We ran r2SCAN meta-GGA on a substitutional bismuth impurity at the aluminum site in ordered Sc0.125Al0.875N (Cm) (ordered alloy, Wyckoff position 2a, coordinated by 4 N at an average distance of 1.91 Å) and found that its dNN(Bi–N) at q = -2 is 2.33 Å and its magnitude of the Bi displacement from its lattice site for defect charge -2 is 0.38 Å.